First-principles data

We ran SevenNet-0 (machine-learned potential) on MgCO3 (Pnma) and found that its energy of formation is -2.06 eV per atom. Experimentally, MgCO3 (R-3c) has a formation enthalpy of -261.7 kcal/mol (298 K).
We ran PBE0@PBE on Al2GaAs3 (P3m1) and found that its theoretical band gap is 2.52 eV.
When the germanium-III(001) surface (H-capped slab of thickness 8.9 Å) is calculated with HSE06, the electron affinity is 3.55 eV.
When I at the Te position (next to 3 Mo) in TiMoTe4 (P-6m2) (1-in-16 replacement) is calculated with rev-vdW-DF2, the density of states within about 0.4 eV of the Fermi level is 0.461 states/eV per atom.
We ran PBEsol on As at the Te position in a sheet of molybdenum ditelluride (MoTe2) (x_As = 4.17%) and found that its theoretical widest gap near the Fermi level is 1.142 eV and its theoretical gap between filled and empty levels is 0.000 eV.
We ran PBE on ordered GaSb0.25P0.75 (P-43m) and found that its volume is 22.9 Å³ per atom.
We ran PBE on a neutral Si vacancy (site 3 of 4) in SnSi4C5 (P3m1) (30-atom cell, from the pure elements) and found that its defect formation energy is 7.28 eV.
We ran PBE on the (100) surface of Co3Al8 (C2/m) (4.0 Å film) and found that its work function is 4.36 eV.
We ran PBEsol on neutral interstitial La in LaPt2Si2 (I4/mmm) (25 atoms per supercell) and found that its largest shift of a host atom is 1.564 Å.
When a two-dimensional crystal of AsPS3 (P2_1/c) (1L) is calculated with PBE+D3(BJ), the energy of formation is -0.13 eV per atom.
When wurtzite copper iodide is calculated with HSE06, the theoretical smallest direct gap is 2.599 eV. Experimentally, CuI (zincblende, F-43m) has a band gap of 3.1 eV.
When Mo2RuIrO8 (P2/m) is calculated with r2SCAN, the volume is 10.9 Å³ per atom.